compound & symmetry & system & functional & remark & result \\
\hline
Ge$_3$H$_{12}$GaN & R3m & - & vdW-DF2 & - & calculated energy gap 3.92 eV \\
RbTlInNbTe4 & I222 & on the lattice of CsTlInNbTe4 & PBEsol & doubtful & average ε$_∞$ 9.492; long-wavelength refractive index n$_∞$ averaged over polarisation directions 3.081 \\